Computed values

9R perovskite barium metasilicate; DD-r²SCANH with spin-orbit coupling; excess of the least direct gap over the band gap by DD-r2SCANH: 0.27 eV
Ta2Ti5N8 (P-1, #2); DFT-PBEsol; shear modulus: 184 GPa; Young's modulus: 453 GPa
TaSbO5 (Cc, #9); DFT-HSE06; volume: 11.8 Å³ per atom
Pd3Se8(3-1-21) slab (R-3, #148); DFT-r2SCAN; surface energy: 0.38 J/m²
Mo6MgCl14 (R-3, #148); DFT-HSE06; computed band gap: 4.00 eV
Sn8Pt7CuTe8(101) slab (P1, #1), slab: large; RPBE; adsorption energy of O by RPBE: 0.63 eV; adsorption energy of CO by RPBE: -0.61 eV; adsorption energy of O less that of CO by RPBE: 1.24 eV
InMg2LiTe4(102) slab (I-42m, #121); r²SCAN+rVV10; ionization potential: 5.67 eV
YSbO3 (R-3); r²SCAN+rVV10; volume: 17.9 Å³ per atom